r2SCAN meta-GGA predicts that an interstitial O at the Σ11 symmetric tilt grain boundary (113)[1-10] in CoSi2 with the fluorite (CaF2) structure (solute concentration at the boundary of 1 atom/0.94 nm²) (remark: not checked against measurements) has a most negative segregation energy from an interstitial site in bulk CoSi2 (negative if segregation is favoured) of -1.16 eV.

RPBE gives interstitial boron at the commensurate interface between Ti(0001) and silicon-terminated CoSi2(111) (A = 0.86 nm² per solute, coincidence lattice of 7:12 surface meshes, azimuthal rotation 10.9°, Ti strained by -2.2% and -2.2%) (remark: not checked against measurements; an idealized interface, with no sites tried inside the Ti; the partner has distorted; the interface was relaxed in a higher electronic state) a most negative segregation energy from an interstitial site in bulk CoSi2 (negative if segregation is favoured) of -3.09 eV.

r2SCAN meta-GGA gives interstitial boron at the commensurate interface between Ru(0001) and silicon-terminated CoSi2(111) (most strongly binding interstitial site, one solute atom every 0.86 nm², supercell of 7:13 surface cells, 5.2° in-plane rotation, 2% and 2% strain on the Ru side) (remark: not checked against measurements; an idealized interface, with no sites tried inside the Ru) a segregation energy from the CoSi2 lattice interior, interstitial reference site (negative = stable segregation) of -2.73 eV.